First-principles data

## tetragonal MoWRe₂O₁₂ (P4mm)
PBEsol results
remark: doubtful: the cell and its end members may not have kept one structure
ΔE_mix vs. P4mm W₃MoO₁₂ and P4mm Re₃MoO₁₂: 5.924 meV atom⁻¹

## tetragonal MoW₂ReO₁₂ (P4mm)
PBEsol results
remark: doubtful: the cell and its end members may not have kept one structure
ΔE_mix vs. P4mm W₃MoO₁₂ and P4mm Re₃MoO₁₂: 10.64 meV atom⁻¹